| Formula | Space group | System | Functional | Remark | Result |
|---|---|---|---|---|---|
| tetragonal Zr6PdIn(100) slab | #139 | 8.8 Å thin film | HSE | - | work function 3.77 eV |
| Mn2Pd4InSn | R-3m | - | PBEsol+DMFT | - | largest long-lived d-shell local moment in the paramagnetic state 3.937 μB; maximum short-time (τ = 0) d-shell moment 4.021 μB |
| rhombohedral BaPd2Ga(11-20) slab | #166 | 8.8 Å thin film | LDA | doubtful | average DOS within approximately ±0.2 eV of the Fermi level 0.534 states/eV per atom |
| monoclinic LaIn3Bi2(001) slab | #15 | 4.6 Å thin film | optPBE-vdW | - | electron affinity 4.20 eV |
| monoclinic Na5Cl4Br(110) slab | #12 | 3.8 Å thin film | r2SCAN+D4 | - | IP 6.77 eV |
| hexagonal Ti4C2SbP | #187 | neutral antimony antisite on the phosphorus site (Sb(P)), pure-element reservoirs, 32-atom supercell | AM05 | doubtful: it includes the strain energy of another functional's geometry | defect formation energy 1.91 eV |
| tetragonal CsCo2Se2 | #139 | tellurium dopant on a selenium site (Te(Se)), on 1 of 10 sublattice sites | GGA-PBEsol | - | substitutional energy 0.62 eV |
| Mo2GaB | P63/mmc | (11-20) surface, 7.7 Å film | LDA | - | work function 4.20 eV |
| orthorhombic Nb2TiVO8 | #44 | - | mBEEF | - | average DOS within approximately ±0.4 eV of the Fermi level 0.331 states/eV per atom; spin polarization around the Fermi energy 75.59 %; largest atomic spin magnetic moment 2.226 μB |
| YbPdPb | P-62m | (10-10) surface, 6.8 Å film | r²SCAN | - | surface formation energy 1.01 J m⁻² |
| orthorhombic Ta5Al3 | #65 | titanium dopant on a tantalum site (Ti(Ta)) (site 1 of 3), on 1 of 20 sublattice sites | HSE | - | average DOS within approximately ±0.4 eV of the Fermi level 0.449 states/eV per atom |
| monoclinic Pb2TeO5 | #12 | - | AM05 | - | directionally averaged hole effective mass (harmonic mean) 1.496 m₀ |